- hexagonal O2 W1 in P6$_{3}$/mmc, free-standing 2D crystal, thickness of 3 layers: rev-vdW-DF2 EA 5.27 eV
- Bi1 S1 Sc3 Se2 Te3, V$_\text{Te}^{0}$ (next to 3 Sc) in a sheet, 20-atom supercell: DFT-LDA computed width of the largest electronic gap close to E$_{F}$ 0.565 eV, computed E$_{LUMO}$ − E$_{HOMO}$ 0.000 eV
- monoclinic Al1 As3 Ga2 in Cm: DFT (PBE) Al–neighbour distance averaged over the 4 closest atoms 2.482 angstrom
- orthorhombic Co1 Ni1 Pt2 in Pmmm: EAM (force field) G$_{H}$ 60.90 GPa, isotropic Young's modulus in the Voigt–Reuss–Hill (VRH) scheme 167.5 GPa, VRH Poisson's ratio 0.375
- rhombohedral Mg2 S3 Se2 Zn3(11$\bar{2}$0) surface in R3m, 5.9-Å-thick slab: DFT (PBEsol) average nearest-neighbor distance 2.344 angstrom, slab thickness d between the centres of the outermost atoms 4.584 angstrom, minimum distance between any two atoms 2.235 angstrom
- tetragonal ordered ZnS$_{0.5}$Se$_{0.5}$ in P$\bar{4}$m2, Mn$_\text{Zn}$, doped with 25% manganese: HSE06 hybrid DFT computed width of the largest electronic gap close to E$_{F}$ 2.480 eV, computed E$_{LUMO}$ − E$_{HOMO}$ 2.480 eV, M$_{tot}$ per cell 5 μ_B, largest local magnetic moment (spin contribution) 4.428 μ_B
- monoclinic Al2 In1 O6 Sc1(010) surface in P2$_{1}$/c, 5.1-Å-thick slab: DFT (PBEsol) E$_{vac}$ − E$_{VBM}$ 6.30 eV
- monoclinic Ge1 Mg2 O6 Si1 in Cm: DFT (PBE) formation energy per atom -2.30 eV atom⁻¹
- rhombohedral ordered AlP$_{0.4}$As$_{0.6}$ in R3m: DFT (PBEsol) compression modulus 78 GPa
- MgMnS2 in Cm, (010) surface, 7.3 Å film: HSE06 hybrid DFT (remark: not the ground state) largest local magnetic moment (spin contribution) 4.473 μ_B
- trigonal La1 Li3 P1 Sb1 in P3m1: DFT (PBE) unit cell dimension a 4.448 angstrom, lattice constant c 7.195 angstrom, ρ$_{calc}$ 4.210 g/cm³, average nearest-neighbor distance 2.724 angstrom, minimum distance between any two atoms 2.625 angstrom
- tetragonal Co1 Si2 Ti1 Zr1(100) surface in I$\bar{4}$m2, 3.8-Å-thick slab: PET-OMat-S (machine-learned potential) specific surface energy 1.72 J/m2
- monoclinic Al1 As2 Ga1 In1 P1 in Cc: DFT (PBEsol) electron effective mass 0.07 m0
- rhombohedral Bi1 S3 Sb1 in R3m, free-standing 2D crystal, thickness of 3 layers: DFT-LDA energy of cleavage 0.28 J/m2
- tetragonal PbTiO$_{3}$: DFT (PBEsol) (remark: doubtful) lattice constant c 4.264 angstrom; vs lab value: a = 3.896, c = 4.136 Å (tetragonal perovskite type)
- Ti3CN2 in C2/m, (100) surface, 9.0 Å film: r2SCAN meta-GGA average nearest-neighbor distance 2.042 angstrom, slab thickness d between the centres of the outermost atoms 7.585 angstrom, minimum distance between any two atoms 1.994 angstrom